Computed values

LDA run on Nb2Si2TaTi in Immm, no. 71 (remark: doubtful: it includes the strain energy of another functional's geometry) finished: alloy formation enthalpy from the I4/mmm parent compounds NbTiSi and NbTaSi = -11.65 meV per atom